DFT results

Q: What does r²SCAN+rVV10 give for the surface of amorphous HfO₂, initially clean, on which O atoms at an areal density of 7.5 nm⁻² have each been replaced with 2 F (cell area 1.20 nm²) (remark: a rebuilt layer, which a real surface needn't reach; one patch of a glass that a learned potential made; the slab may be too thin)?
A: The shift of the vacuum level from the unmodified surface (against the potential deep in the slab) is 1.62 eV.